Calculated properties

BiCrO3 (R3m, rhombohedral) by r2SCAN+U → ab-plane effective electron mass 0.38 m_0, me*[001] 0.44 m_0
Rb3UO4 (Cmmm, orthorhombic) by r2SCAN+U → me*[001] 0.70 m_0, electron effective mass along a 0.89 m_0, electron effective mass along the b axis 1.0 m_0
RaPm2PdO5 (P4/mbm) by r²SCAN → ab-plane effective electron mass 4.3 m_0, me*[001] 2.4 m_0
C8H8N8O7 (P-1, triclinic) by r2SCAN+rVV10 → electron effective mass in a direction tilted 3 degrees from the a axis 10 m_0
RbLiHgF4 (P21/m) by r²SCAN → electron effective mass in a direction tilted 4 degrees from the a axis 0.61 m_0, electron effective mass along the b axis 0.62 m_0, effective mass of electrons at an angle of 4° to the normal of the ab plane 0.92 m_0
RbK2InCl4 (P2/m) by r2SCAN+rVV10 → electron effective mass along the b axis 0.55 m_0, effective mass of electrons at an angle of 2° to the normal of the ab plane 0.75 m_0, electron effective mass in a direction tilted 2 degrees from the a axis 1.1 m_0
Li8HfO6 (R-3, rhombohedral) by r²SCAN → ab-plane effective electron mass 1.7 m_0, me*[001] 5.1 m_0
Na3Ba2PaS6 (C2/m, monoclinic) by r2SCAN+rVV10 → electron effective mass in a direction tilted 4 degrees from the a axis 23 m_0, electron effective mass along the b axis 39 m_0
Cs2CuCl4 (Pnma, orthorhombic) by r2SCAN+rVV10 → electron effective mass along the b axis 2.6 m_0, me*[001] 10 m_0
MgSnP2O7 (P-1, triclinic) by r²SCAN → electron effective mass at 19° from [1−11] 1.1 m_0, electron effective mass at 12° from [11−1] 3.2 m_0, electron effective mass at 15° from [011] 7.9 m_0
CsRbCu2Se2 (P21/m, monoclinic) by r2SCAN+rVV10 → electron effective mass along the b axis 0.16 m_0, electron m* at 5° relative to the c axis 1.1 m_0, electron mass in a direction 5° away from the perpendicular to the b–c plane 1.3 m_0
FeGe4P4 (P1, triclinic) by r²SCAN → electron effective mass at 20° from the normal to the ac plane 0.35 m_0, electron effective mass at 22° from [11−1] 0.41 m_0, electron effective mass at 15° from [101] 0.95 m_0